Q: What does HSE give for wurtzite Ga0.75Sc0.25N alloyed with La at 16.7% of the cation sites (no applied stress, one SQS realization with cell contents Ga28Sc12La8N48) (remark: not checked against measurements)?
A: The ε11^S (static, ⊥ c) is 13.05 and the clamped static relative permittivity along the c axis is 16.33.